DFT results

wurtzite-type ZnO containing Zr at 2.08% of cation sites and charge-balancing cation vacancies at 2.08% of cation sites (zero pressure, one Zn₄₆ZrO₄₈ SQS, single-domain state) was studied in hybrid DFT (HSE06) (remark: not checked against measurements), where its C11 equals 201 GPa, its C12 equals 115 GPa, its C13 equals 96 GPa, its C33 equals 193 GPa and its C44 equals 43 GPa.
Within r2SCAN+rVV10, lithium- and yttrium-codoped wurtzite ZnO, with 8.33% and 8.33% of cation sites occupied, respectively (zero pressure, one Zn₄₀Li₄Y₄O₄₈ SQS, single-domain state) (remark: not checked against measurements) is found to have a C11 of 175 GPa, a C12 of 112 GPa, a C13 of 102 GPa, a C33 of 161 GPa and a C44 of 33 GPa.
polar orthorhombic HfO₂ (No. 29) with La on 12.5% of cation sites, filling adjacent cation planes perpendicular to the b axis one after another, and compensating vacancies on 3.12% of O sites (fully relaxed Hf₂₈La₄O₆₂ supercell, single-domain, x_1 along the long axis and x_3 along P, with P referenced to fluorite) was studied in r2SCAN+rVV10 (remark: not checked against measurements), where its C11 equals 340 GPa, its C22 equals 353 GPa, its C33 equals 360 GPa, its C23 equals 123 GPa, its C13 equals 112 GPa and its C12 equals 136 GPa.
Within DFT (LDA), the polar Pca2₁ phase of Hf₀.₇₅Zr₀.₂₅O₂ with 12.5 cat.% Sc and compensating vacancies on 3.12% of O sites (fully relaxed, one Hf₂₁Zr₇Sc₄O₆₂ special quasirandom structure (SQS), single-domain, x_1 along the long axis and x_3 along P, with P referenced to fluorite) (remark: not checked against measurements; the polar phase is strongly distorted) is found to have a C11 of 370 GPa, a C22 of 426 GPa, a C33 of 428 GPa, a C23 of 145 GPa, a C13 of 119 GPa and a C12 of 152 GPa.
wurtzite ZnS with Ca on 33.3% of the cation sites (stress-free, one quasi-random Zn32Ca16S48 cell, single domain) was studied in DFT-PBEsol (remark: not checked against measurements), where its C11 equals 37 GPa, its C12 equals 13 GPa, its C13 equals 11 GPa, its C33 equals 49 GPa and its C44 equals 14 GPa.
Within DFT (r2SCAN), polar orthorhombic (Pca21) Hf0.5Zr0.5O2 with Ga on 3.12% of the cation sites, Sc on 3.12% of the cation sites and compensating vacancies on 1.56% of the O sites (stress-free, one quasi-random Hf15Zr15GaScO63 cell, single domain, axis 1 the long one and 3 along the polarization as counted from fluorite) (remark: not checked against measurements) is found to have a C11 of 344 GPa, a C22 of 390 GPa, a C33 of 393 GPa, a C23 of 129 GPa, a C13 of 102 GPa and a C12 of 134 GPa.
wurtzite Zn₀.₆₇Mg₀.₃₃O with 8.33% of the anions replaced by S (zero pressure, one Zn₃₂Mg₁₆O₄₄S₄ SQS, single-domain state) was studied in DFT (r2SCAN) (remark: not checked against measurements), where its C11 equals 195 GPa, its C12 equals 109 GPa, its C13 equals 97 GPa, its C33 equals 192 GPa and its C44 equals 42 GPa.
the polar Pca2₁ phase of Hf₀.₇₅Zr₀.₂₅O₂ with 6.25 cat.% Al and compensating vacancies on 1.56% of O sites (fully relaxed, one Hf₂₃Zr₇Al₂O₆₃ special quasirandom structure (SQS), single-domain, x_1 along the long axis and x_3 along P, with P referenced to fluorite) was studied in hybrid DFT (HSE06) (remark: not checked against measurements), where its C11 equals 308 GPa, its C22 equals 399 GPa, its C33 equals 406 GPa, its C23 equals 132 GPa, its C13 equals 87 GPa and its C12 equals 120 GPa.
Within hybrid DFT (HSE06), Sc/P co-substituted Pca2₁ Hf₀.₅Zr₀.₅O₂ (Sc on 9.38% of cation sites, P on 9.38% of cation sites) (fully relaxed, one Hf₁₃Zr₁₃Sc₃P₃O₆₄ special quasirandom structure (SQS), single-domain, x_1 along the long axis and x_3 along P, with P referenced to fluorite) (remark: not checked against measurements) is found to have a C11 of 258 GPa, a C22 of 323 GPa, a C33 of 328 GPa, a C23 of 142 GPa, a C13 of 85 GPa and a C12 of 114 GPa.
Within DFT (LDA), wurtzite-type ZnO containing Sc at 8.33% of cation sites and charge-balancing cation vacancies at 4.17% of cation sites (zero pressure, one Zn₄₂Sc₄O₄₈ SQS, single-domain state) (remark: not checked against measurements) is found to have a C11 of 194 GPa, a C12 of 124 GPa, a C13 of 105 GPa, a C33 of 171 GPa and a C44 of 37 GPa.
calcium- and germanium-codoped wurtzite GaN, with 4.17% and 4.17% of cation sites occupied, respectively (zero pressure, one Ga₄₄Ca₂Ge₂N₄₈ SQS, single-domain state) was studied in DFT-PBEsol (remark: not checked against measurements), where its C11 equals 322 GPa, its C12 equals 124 GPa, its C13 equals 96 GPa, its C33 equals 351 GPa and its C44 equals 85 GPa.
HfO₂ in the polar orthorhombic Pca2_1 structure with Al replacing 3.12% and Y replacing 3.12% of the cations, charge-balanced by vacancies on 1.56% of the O sites (fully relaxed, one Hf₃₀AlYO₆₃ special quasirandom structure (SQS), single-domain, x_1 along the long axis and x_3 along P, with P referenced to fluorite) was studied in DFT (r2SCAN) (remark: not checked against measurements), where its C11 equals 334 GPa, its C22 equals 397 GPa, its C33 equals 397 GPa, its C23 equals 129 GPa, its C13 equals 96 GPa and its C12 equals 131 GPa.
calcium- and silicon-codoped wurtzite GaN, with 16.7% and 16.7% of cation sites occupied, respectively ((0001) film, biaxial strain ε = 0%, one Ga₃₂Ca₈Si₈N₄₈ quasirandom cell, no domain walls) was studied in DFT-PBEsol (remark: not checked against measurements), where its C11 equals 267 GPa, its C12 equals 118 GPa, its C13 equals 96 GPa, its C33 equals 273 GPa and its C44 equals 72 GPa.
polar orthorhombic (Pca21) ZrO₂ with Al on 6.25% of the cation sites and H on 3.12% of the anion sites (fully relaxed, one Zr₃₀Al₂O₆₂H₂ special quasirandom structure (SQS), single-domain, x_1 along the long axis and x_3 along P, with P referenced to fluorite) was studied in DFT (LDA) (remark: not checked against measurements), where its C11 equals 369 GPa, its C22 equals 372 GPa, its C33 equals 348 GPa, its C23 equals 125 GPa, its C13 equals 120 GPa and its C12 equals 151 GPa.
Within DFT (r2SCAN), wurtzite ZnO alloyed with Cd at 8.33% of the cation sites ((0001) film, biaxial strain ε = -3%, one Zn₄₄Cd₄O₄₈ quasirandom cell, no domain walls) (remark: not checked against measurements) is found to have a C11 of 204 GPa, a C12 of 134 GPa, a C13 of 126 GPa, a C33 of 270 GPa and a C44 of 29 GPa.
Within DFT (LDA), wurtzite BeO with Zn on 25% of the cation sites (stress-free, one quasi-random Be36Zn12O48 cell, single domain) (remark: not checked against measurements) is found to have a C11 of 361 GPa, a C12 of 139 GPa, a C13 of 117 GPa, a C33 of 392 GPa and a C44 of 100 GPa.
Mg/W co-substituted Pca2₁ HfO₂ (Mg on 6.25% of cation sites, W on 6.25% of cation sites) (fully relaxed, one Hf₂₈Mg₂W₂O₆₄ special quasirandom structure (SQS), single-domain, x_1 along the long axis and x_3 along P, with P referenced to fluorite) was studied in DFT-PBEsol (remark: not checked against measurements), where its C11 equals 346 GPa, its C22 equals 375 GPa, its C33 equals 370 GPa, its C23 equals 122 GPa, its C13 equals 101 GPa and its C12 equals 134 GPa.
the polar Pca2₁ phase of HfO₂ with 12.5 cat.% Gd and compensating vacancies on 3.12% of O sites (single-domain (111) epitaxial film at 0% in-plane biaxial strain, single Hf₂₈Gd₄O₆₂ SQS, 1 ∥ long axis, 3 ∥ polarization defined relative to the fluorite phase) was studied in r2SCAN+rVV10 (remark: not checked against measurements), where its C11 equals 337 GPa, its C22 equals 381 GPa, its C33 equals 383 GPa, its C23 equals 132 GPa, its C13 equals 114 GPa and its C12 equals 146 GPa.
Within r2SCAN+rVV10, wurtzite ZnO alloyed with Ca at 25% of the cation sites ((0001) film, biaxial strain ε = +2%, one Zn₃₆Ca₁₂O₄₈ quasirandom cell, no domain walls) (remark: not checked against measurements) is found to have a C11 of 171 GPa, a C12 of 113 GPa, a C13 of 96 GPa, a C33 of 126 GPa and a C44 of 42 GPa.
Within DFT (r2SCAN), polar orthorhombic (Pca21) HfO2 with Ag on 6.25% of the cation sites and compensating vacancies on 4.69% of the O sites (stress-free, one quasi-random Hf30Ag2O61 cell, single domain, axis 1 the long one and 3 along the polarization as counted from fluorite) (remark: not checked against measurements) is found to have a C11 of 315 GPa, a C22 of 367 GPa, a C33 of 386 GPa, a C23 of 129 GPa, a C13 of 114 GPa and a C12 of 137 GPa.
the polar Pca2₁ phase of Hf₀.₅Zr₀.₅O₂ with 6.25 cat.% Na and compensating vacancies on 4.69% of O sites (fully relaxed, one Hf₁₅Zr₁₅Na₂O₆₁ special quasirandom structure (SQS), single-domain, x_1 along the long axis and x_3 along P, with P referenced to fluorite) was studied in DFT (r2SCAN) (remark: not checked against measurements), where its C11 equals 286 GPa, its C22 equals 361 GPa, its C33 equals 378 GPa, its C23 equals 127 GPa, its C13 equals 101 GPa and its C12 equals 134 GPa.
Within hybrid DFT (HSE06), wurtzite GaN with Cr on 25% of the cation sites (stress-free, one quasi-random Ga36Cr12N48 cell, single domain) (remark: not checked against measurements; an electronic state is unsure) is found to have a C11 of 271 GPa, a C12 of 195 GPa, a C13 of 120 GPa, a C33 of 301 GPa and a C44 of 79 GPa.
Within r2SCAN+rVV10, polar orthorhombic (Pca21) HfO2 with Si on 3.12% of the cation sites and Ce on 3.12% of the cation sites (stress-free, one quasi-random Hf30SiCeO64 cell, single domain, axis 1 the long one and 3 along the polarization as counted from fluorite) (remark: not checked against measurements) is found to have a C11 of 354 GPa, a C22 of 401 GPa, a C33 of 398 GPa, a C23 of 137 GPa, a C13 of 109 GPa and a C12 of 138 GPa.
Within DFT (LDA), HfO₂ in the polar orthorhombic Pca2_1 structure with N substituted on 1.56% and H on 1.56% of the anion sites (fully relaxed Hf₃₂O₆₂NH supercell, single-domain, x_1 along the long axis and x_3 along P, with P referenced to fluorite) (remark: not checked against measurements) is found to have a C11 of 432 GPa, a C22 of 416 GPa, a C33 of 408 GPa, a C23 of 142 GPa, a C13 of 137 GPa and a C12 of 172 GPa.